{"formula": "reaction MoH2(Cp)* → MoH2* + (Cp)* on Mo(111)", "xc": "rev-vdW-DF2", "remark": "this method puts whole depositions too far uphill", "surface reaction energy ΔE, each adsorbate in its own cell [eV]": 0.04}
{"formula": "formation of Ru(CH3C(O)CHC(CH2)O)(acac)* and H* from Ru(acac)2* on Ru(0001)", "case": "acac: acetylacetonate", "xc": "RPBE//rev-vdW-DF2", "remark": "this method puts whole depositions too far uphill", "surface reaction energy ΔE, each adsorbate in its own cell [eV]": -0.55}
{"formula": "surface dissociation of OH* to H* + O* on Rh(111) precovered by oxygen (9.9 atoms nm⁻²)", "case": "periodic surface cell of 1.01 square nanometres", "xc": "r2SCAN+rVV10//rev-vdW-DF2", "remark": "not checked against measurements; the layer rearranges into a higher form than its reference, and a lower one may exist; the search may have missed a lower arrangement of the layer; the products may have a lower form, or attract; the slab's lower magnetic state isn't used", "surface reaction energy ΔE, each adsorbate in its own cell [eV]": 0.71}
{"formula": "α-cristobalite SiO2(101) with 4.9 Si-H per nm²", "case": "reaction Si-H* + aniline → Si-NHPh* + H2, 1.63 nm² cell", "xc": "optB88-vdW//r2SCAN+rVV10", "remark": "not checked against measurements", "energy change of reaction from isolated reactants to adsorbed products [eV]": -0.90, "overall reaction energy, separated reactants to separated products [eV]": -0.82, "energy of desorption of the volatile product [eV]": 0.08}